Computed values

Within PBEsol+U+D3(BJ), a neutral F vacancy in NaMgCuF6 [P312] (27-atom cell) is found to have a M_tot per cell of 5 μ_B and a maximum spin magnetic moment on a single atom of 1.104 μ_B.